Q: What does transition-state theory on HSE06-D3(BJ)//r2SCAN+rVV10 with a ωB97M-V cluster correction give for the reaction SiH2Cl2(g) → SiH2Cl* + Cl* (dissociative adsorption) at two bonded surface atoms (bare Si and bare Si) on Si(110) surface with all other surface sites capped by H (lateral cell area of 1.25 nm²) (remark: r2SCAN+rVV10 missed its lab check on barriers)?
A: The decadic logarithm of the rate per available site in 1/s, from the gas phase over the barrier, at 1 Torr and 400 °C is 3.3, the decadic logarithm of the rate per available site in 1/s, from the gas phase over the barrier, at 1 Torr and 600 °C is 2.8, the decadic logarithm of the rate per available site in 1/s, from the gas phase over the barrier, at 1 Torr and 800 °C is 2.6, the decadic logarithm of the rate per available site in 1/s, from the gas phase over the barrier, at 1 Torr and 1000 °C is 2.4, the lg(k/s⁻¹), adsorbed state → TS, at 400 °C is 11.0 and the lg(k/s⁻¹), adsorbed state → TS, at 600 °C is 11.2.